Calculated properties

amorphous InGaZnO4 quenched at 3 K/ps, defect-free / r2SCAN with semicore states (remark: such values missed their lab check; a learned potential made the glass) / average magnitude of the ¹⁷O quadrupole coupling constant C_Q (mean of 7 melt-quenched structures): 3.64 MHz / minimum over 7 quenched structures of the average absolute quadrupolar coupling C_Q for ¹⁷O: 3.33 MHz / site-averaged absolute NQCC (C_Q) of O-17, maximum among 7 quenched structures: 3.85 MHz / scatter (1σ) of the mean size of the quadrupole coupling C_Q of ¹⁷O (over 7 quenched samples): 0.16 MHz / mean size of the quadrupole coupling C_Q of ⁶⁷Zn (mean over 7 quenched samples): 22.5 MHz / mean size of the quadrupole coupling C_Q of ⁶⁷Zn (lowest of 7 quenched samples): 21.3 MHz
monoclinic ZrO2 (P21/c), F on O's site next to interstitial H, charge +1, spin 1/2, on the O site with 3 Zr at a mean 2.09 Å, about C1 symmetry, nucleus: Zr with 7 O at 2.08 to 2.25 Å, 3.25 Å from the atom with the most spin / PBEsol on HSE06 geometries (remark: this charge is never the stable one) / net spin within the atom's Voronoi cell: 0.123 electrons
SrPdGe3 (I4mm), r2SCAN structure / LAK + Boltzmann transport with a constant mean free path (remark: the same calculation in r2SCAN missed its lab check; a component's sign depends on the scattering that is assumed) / ordinary low-field Hall coefficient RH for B ∥ a at 295 K (negative for electrons): -0.850 ×10⁻¹⁰ m³/C / low-field ordinary Hall coeff. (295 K, B ∥ c, n-type negative): 2.69 ×10⁻¹⁰ m³/C / ordinary ⟨RH⟩ (295 K, B → 0, orientation average): 0.331 ×10⁻¹⁰ m³/C
the reaction HMe-amd* → Me-amd* + H* on Si-terminated CoSi2(111), HMe-amd: N,N'-dimethylacetamidine, Me-amd: N,N'-dimethylacetamidinate / harmonic transition-state theory on r2SCAN+rVV10//rev-vdW-DF2 (remark: the same calculation in rev-vdW-DF2 missed its lab check on barriers) / base-10 logarithm of the forward reaction rate constant in s⁻¹ at 200 °C: 6.2 / base-10 logarithm of the forward reaction rate constant in s⁻¹ at 300 °C: 7.3 / base-10 logarithm of the forward reaction rate constant in s⁻¹ at 400 °C: 8.0 / log10 of the backward rate constant in site⁻¹ s⁻¹ at 300 °C and unit coverages: 2.1 / log10 of the probability of reaction per surface impingement from the gas at 300 °C: 0.0
C (carbon) (Fd-3m), molybdenum on a lattice site (Mo_C), net spin 2 μB at charge 0 and 1 μB at charge -1 / DD-r2SCAN / generalised configuration coordinate offset ΔQ between the 0 and -1 charge states: 0.18 amu^½ Å / maximum ionic displacement between the 0 and -1 charge states: 0.01 Å
amorphous In-Ga-Zn oxide (In:Ga:Zn = 1:2:1), Ga atom (bonded to 4 O; 3.76 Å from the defect) at an O vacancy holding two H (charge 0; as two H on metals; the missing O was bonded to 3 In; nearest metals In at 2.1 Å, In at 2.1 Å, In at 2.1 Å, Ga at 3.2 Å and Zn at 3.7 Å) / HSE06 on r2SCAN geometries (remark: such values missed their lab check; a learned potential made the glass; the sign means little, as η is near 1) / quadrupole interaction constant C_Q of the ⁷¹Ga nucleus: 14.7 MHz
beta-silicon nitride, carbon–phosphorus complex (C_Si–P_Si), charge +1, atom: C with 3 N at 1.38 to 1.41 Å, part of the defect / PBEsol ΔSCF on r2SCAN geometries (remark: such values missed their lab check) / C 1s binding energy minus that of carbon substituting for silicon in charge state 0: -0.24 eV
aqueous cleavage of the Al-F bond of AlF2(H2O)3-F by F⁻, 3 further explicit waters, etchant at 1 mol/L, a path on which the metal first binds the new group / ωB97M-V/C-PCM//B3LYP-D4 (remark: this method missed its lab check; ωB97M-V's barriers on metals are below measured ones) / largest free energy barrier at 25 °C measured from the reactants or any preceding minimum: 46.5 kJ mol⁻¹ / per-bond log10 TST rate (rate in s⁻¹) for 1 M etchant at T = 25 °C: 4.7
W(110) (clean surface), HfCl4 adsorbed on a full inhibitor layer of HCOOH (bound by HCOOH → CHO2* + ½ H2; 7.4 per nm²), 1.48 nm² cell / transition-state theory on optB88-vdW//r2SCAN+rVV10 (remark: not checked against measurements; with estimated vibrations) / Arrhenius activation energy for molecular desorption (250 °C): 1.52 eV / log10 of the rate constant for non-dissociative desorption in s⁻¹ at 150 °C: 0.2 / log10 of the rate constant for non-dissociative desorption in s⁻¹ at 250 °C: 3.7 / log10 of the rate constant for non-dissociative desorption in s⁻¹ at 350 °C: 6.0
a-InGaZnO (In:Ga:Zn = 2:2:1), O atom (of a hydroxyl; neighbours Ga at 1.82 Å (which has 4 O), In at 2.13 Å (6 O); H at 1.010 Å; 1.01 Å from the defect) at interstitial H (charge +1; as a hydroxyl; nearest metals Ga at 2.3 Å, Ga at 2.3 Å, Zn at 2.4 Å, Zn at 2.5 Å and In at 2.6 Å) / r2SCAN with half a core hole (remark: such values missed their lab check; a learned potential made the glass; includes a lasting rearrangement of the glass) / O K-edge absorption onset shift relative to the same atom without the defect: 1.13 eV / defect-induced shift of the same atom's O K-edge absorption centroid: 1.43 eV
clean RuAl(110) surface, C atom (bonded to O and W; one of 3 alike) of intact adsorbed W(CO)6, coverage 1.00 per nm² / r2SCAN ΔSCF on r2SCAN+rVV10 geometries (remark: its lab check passed, but had no case like this; at best metastable, as a reacted form is lower) / Fermi-referenced C 1s XPS binding energy calibrated to a single measured peak: 285.89 eV
(10-14)-oriented CoCl2 surface, reaction Co(CH3CN)* + CH3CN(g) → Co(CH3CN)2* at a top Co atom (originally bonded to 5 Cl), 1.49 nm² cell / ωB97M-V//r2SCAN+rVV10 (remark: not checked against measurements) / ligand uptake energy (negative = exothermic): -0.59 eV